r2SCAN+D4 gives BaCaS2 (space group R-3m) an average high-frequency dielectric constant of 4.572, a directionally averaged long-wavelength refractive index of 2.138 and a linear birefringence (e-ray index minus o-ray index) of 0.017. SG4 predicts that rhombohedral CsK2InCl6 (cesium potassium indium chloride) (space group R3) (+1% (0001) biaxial strain) has an average high-frequency dielectric constant of 2.485, a directionally averaged long-wavelength refractive index of 1.577 and a linear birefringence (e-ray index minus o-ray index) of -0.008. r2SCAN gives monoclinic GeZrSnO6 (space group Cm) an average high-frequency dielectric constant of 4.087 and a directionally averaged long-wavelength refractive index of 2.022. r2SCAN+D3(BJ)-ATM gives orthorhombic Ca2SnSe3 (calcium tin selenide) (space group Immm) an average high-frequency dielectric constant of 8.981 and a directionally averaged long-wavelength refractive index of 2.997. PBEsol gives MgCdSi2As4 (space group I-4) (+1.2% uniaxial strain along [110]) (remark: doubtful) an average high-frequency dielectric constant of 11.87 and a directionally averaged long-wavelength refractive index of 3.445. r2SCAN predicts that triclinic Ba4SnGeSeS7 (space group P1) has an average high-frequency dielectric constant of 4.657 and a directionally averaged long-wavelength refractive index of 2.158. r2SCAN gives CsRb2AgF4 (space group Imm2) an average high-frequency dielectric constant of 2.370 and a directionally averaged long-wavelength refractive index of 1.540. r2SCAN+D3(BJ) predicts that tetragonal BiSbO4 (space group I41/a) has an average high-frequency dielectric constant of 5.346, a directionally averaged long-wavelength refractive index of 2.312 and a linear birefringence (e-ray index minus o-ray index) of -0.035. r2SCAN+D3(BJ)-ATM predicts that monoclinic MgHfSiO5 (space group Cc) (P = 12 GPa) has an average high-frequency dielectric constant of 3.261 and a directionally averaged long-wavelength refractive index of 1.806. PBEsol predicts that rhombohedral CsNa2LaI6 (cesium sodium lanthanum iodide) (space group R3) has an average high-frequency dielectric constant of 3.576, a directionally averaged long-wavelength refractive index of 1.891 and a linear birefringence (e-ray index minus o-ray index) of 0.004. PBEsol predicts that ZnInGaSe4 (space group I-4) (remark: doubtful) has an average high-frequency dielectric constant of 8.251 and a directionally averaged long-wavelength refractive index of 2.873. AM05 predicts that double perovskite Ba2ScSbO6 has an average high-frequency dielectric constant of 4.542, a directionally averaged long-wavelength refractive index of 2.131 and a linear birefringence (e-ray index minus o-ray index) of 0.000. r2SCAN predicts that FrTlBr2 (space group R-3m) has an average high-frequency dielectric constant of 3.257, a directionally averaged long-wavelength refractive index of 1.805 and a linear birefringence (e-ray index minus o-ray index) of -0.051. PBEsol gives tetragonal Al2CO (space group P-4m2) (remark: doubtful) an average high-frequency dielectric constant of 5.676 and a directionally averaged long-wavelength refractive index of 2.382. When Al2CO (hexagonal, P63mc) is measured, the refractive index is 2.11 (at 589 nm, in the basal plane). PBEsol predicts that tetragonal CsRbMgSe2 (cesium rubidium magnesium selenide) (space group I-4m2) (remark: doubtful) has an average high-frequency dielectric constant of 4.762 and a directionally averaged long-wavelength refractive index of 2.182. PBEsol predicts that trigonal LaYCu2S4 (lanthanum yttrium copper sulfide) (space group P-3m1) (-0.75% (11-20) biaxial strain) has an average high-frequency dielectric constant of 5.753 and a directionally averaged long-wavelength refractive index of 2.398. r2SCAN gives CuAlCl4 (space group C2) an average high-frequency dielectric constant of 2.878 and a directionally averaged long-wavelength refractive index of 1.696. r2SCAN+D4 gives triclinic SrCu2SiS3Se (space group P1) ((001) plane strained biaxially by +1.6%, remaining dimensions unchanged) an average high-frequency dielectric constant of 5.866 and a directionally averaged long-wavelength refractive index of 2.422. LDA predicts that cubic Cs2SrCdCl6 (cesium strontium cadmium chloride) (space group Fm-3m) (+1.6% (110) biaxial strain) has an average high-frequency dielectric constant of 2.955 and a directionally averaged long-wavelength refractive index of 1.719. r2SCAN+D3(BJ)-ATM gives monoclinic CsNaMgO2 (cesium sodium magnesium oxide) (space group C2/c) an average high-frequency dielectric constant of 3.184 and a directionally averaged long-wavelength refractive index of 1.784. EV93 gives monoclinic Cs3K3Br2ClI3 (space group Cm) an average high-frequency dielectric constant of 2.553 and a directionally averaged long-wavelength refractive index of 1.598. PBEsol predicts that monoclinic La4Ti4SiGeO18 (space group Cm) has an average high-frequency dielectric constant of 5.067 and a directionally averaged long-wavelength refractive index of 2.251. PBEsol gives monoclinic Rb2PdAsP (space group P21/m) (remark: doubtful) an average high-frequency dielectric constant of 7.622 and a directionally averaged long-wavelength refractive index of 2.761. r2SCAN+D3(BJ)-ATM gives monoclinic MgZn4Se4Te (space group Cm) an average high-frequency dielectric constant of 6.196 and a directionally averaged long-wavelength refractive index of 2.489.